compound; space group; theory; remark; bulk modulus [GPa]
orthorhombic VSnO4; Cmmm, #65; HSE06; -; 243
tetragonal Y5Ru4Ga; P4/mmm, #123; PET-OMAD-S (machine-learned potential); -; 98
tetragonal CaAg2Ga2; P4/nmm, #129; SevenNet-0 (machine-learned potential); -; 55
Ba3Nb2SnO9; P-3m1; SevenNet-0 (machine-learned potential); -; 121
cubic Sc2RuNi; Fm-3m, #225; PBEsol; -; 140
Fe6Co3Pt2Ni; P4mm; SevenNet-0 (machine-learned potential); -; 130
Co2Ni5Pt3Cu6; P1; MACE-MPA-0 (machine-learned potential); -; 175
BaSrCu6O8; Immm; PBEsol; doubtful; 88